Computed values

non-crystalline SiO2 with 4.1 surface OH groups per square nanometer, reaction O-H* + TaCl5 → O-TaCl4* + HCl at a full inhibitor layer of (dimethylamino)trimethylsilane (bound by SiMe3(NMe2) + H* → SiC3H9* + C2H7N; 2.8 per nm²), 1.45 nm² slab cell, gas phase at 10 Pa / transition-state theory on rev-vdW-DF2//r²SCAN+rVV10 (remark: not checked against measurements; one patch of a glass that a learned potential made; the slab has a lower form; with estimated vibrations) / log10(k/s⁻¹) from the adsorbed state at 400 °C -2.2
amorphous Si3N4, surface groups: 4.3 NH2/nm² + 4.3 NH/nm², reaction N-H* + Mo(NtBu)2(NMe2)2 → N-Mo(NtBu)2(NMe2)* + HNMe2 (Mo(NtBu)2(NMe2)2 = bis(tert-butylimido)bis(dimethylamido)molybdenum) at a full inhibitor layer of acetylacetone (enol) (bound by Hacac + NH2* → C5H7O2* + NH3; 3.4 per nm²), 1.16 nm² slab cell, gas phase at 10 Pa / transition-state theory on HSE06-D3(BJ)//r²SCAN+rVV10 (remark: not checked against measurements; crowded by its periodic images; from a constrained structure, not a true saddle; its edge-sharing tetrahedra may be unusually reactive; one patch of a glass that a learned potential made; the slab has a lower form; with estimated vibrations) / log10(k/s⁻¹) from the adsorbed state at 250 °C -62.2
bare (110) face of tungsten, reaction [C5H13O2Si]* + Ru(tmm)(CO)3 → [C5H13O2Si]Ru(tmm)(CO)2* + CO (Ru(tmm)(CO)3 = tricarbonyl(trimethylenemethane)ruthenium) at a full inhibitor layer of trimethoxy(propyl)silane (bound by Si(nPr)(OMe)3 → SiC5H13O2* + CH2O* + ½ H2; 2.0 per nm²), 1.48 nm² slab cell, gas phase at 10 Pa / transition-state theory on optB88-vdW//r²SCAN+rVV10 (remark: not checked against measurements; an unconfirmed saddle; with estimated vibrations) / log10(k/s⁻¹) from the adsorbed state at 250 °C -4.5
non-crystalline HfO2 with 6.7 surface OH groups per square nanometer, reaction Hf(NEtMe)4 → HfC12H32N4(H)* (in which the surface's O-H bond parts, with what it took from the surface in brackets; Hf(NEtMe)4 = tetrakis(ethylmethylamido)hafnium) at a full inhibitor layer of aniline (bound by aniline + OH* → C6H6N* + H2O; 4.2 per nm²), 1.19 nm² slab cell, gas phase at 10 Pa / transition-state theory on rev-vdW-DF2//r²SCAN+rVV10 (remark: not checked against measurements; a surface atom is drawn up, over an unknown barrier; an unconfirmed saddle; crowded by its periodic images; one patch of a glass that a learned potential made; with estimated vibrations) / log10(k/s⁻¹) from the adsorbed state at 250 °C -9.5
non-crystalline Al2O3 with 7.2 surface OH groups per square nanometer, reaction Mo(MeCp)(CO)2(NO) → Mo(MeCp)(CO)(NO)* + CO (Mo(MeCp)(CO)2(NO) = dicarbonyl(methylcyclopentadienyl)(nitrosyl)molybdenum) at a full inhibitor layer of acetylacetone (enol) (bound by Hacac + OH* → C5H7O2* + H2O; 3.6 per nm²), 1.11 nm² slab cell, gas phase at 10 Pa / transition-state theory on HSE06-D3(BJ)//r²SCAN+rVV10 (remark: not checked against measurements; a surface atom is drawn up, over an unknown barrier; an unconfirmed saddle; one patch of a glass that a learned potential made; the slab has a lower form; with estimated vibrations) / log10(k/s⁻¹) from the adsorbed state at 250 °C -14.2
bare Cu(111), reaction Ru(tmm)(CO)3 → Ru(CO)3* + tmm* (Ru(tmm)(CO)3 = tricarbonyl(trimethylenemethane)ruthenium) at a full inhibitor layer of butanethiol (bound by BuSH → C4H9S* + ½ H2; 6.1 per nm²), 1.48 nm² cell, gas at 10 Pa / transition-state theory on rev-vdW-DF2//r²SCAN+rVV10 (remark: not checked against measurements; a surface atom is drawn up, over an unknown barrier; from a constrained structure, not a true saddle; its electronic state is in doubt; with estimated vibrations) / log10(k/s⁻¹) from the adsorbed state at 250 °C -31.8